[PBEsol] m-zirconium(IV) oxide, N–vacancy pair moving on the O sublattice, path: the lowest for long-range travel along one line, charge -1 (remark: a rival form or path lies close; not checked against measurements): minimum eigenvalue of ΔP_ij = P_ij(saddle) − ⟨P_ij(ground state)⟩, averaged over orientations, P being the elastic dipole tensor (positive for expansion) = -6.6 eV, middle eigenvalue of ΔP = P_saddle − ⟨P_ground state⟩, with ⟨ ⟩ the average over orientations (positive for lattice expansion) = -2.8 eV, ΔP_max, largest principal elastic dipole of the transition state after subtracting the orientation-averaged ground-state dipole (positive for dilatation of the crystal) = 1.3 eV
[r²SCAN] aluminium nitride (AlN) (P63mc), ordered substitutional alloy with Fe occupying 1/8 of the Al sites, wurtzite phase, neutral Al7FeN8 cell with P3m1 symmetry, under uniaxial tensile stress in the [0001] direction: transverse strain perpendicular to the loading direction and to [2-1-10] at 1% tensile strain = -0.2 %, transverse strain perpendicular to the loading direction and to [2-1-10] at 2.5% tensile strain = -0.5 %, transverse strain perpendicular to the loading direction and to [2-1-10] at 5% tensile strain = -0.9 %, transverse strain perpendicular to the loading direction and to [2-1-10] at 7.5% tensile strain = -1.2 %, transverse strain perpendicular to the loading direction and to [2-1-10] at 10% tensile strain = -1.4 %, transverse strain perpendicular to the loading direction and to [2-1-10] at 12.5% tensile strain = -1.6 %